| compound | symmetry | case | theory | result |
|---|---|---|---|---|
| ZrNbO4F | Cc | - | r²SCAN | bulk elastic modulus 89 GPa |
| Sc2Hf3N4 | P-3m1 | (10-14) surface | r²SCAN | surface energy σ 1.84 J m-2 |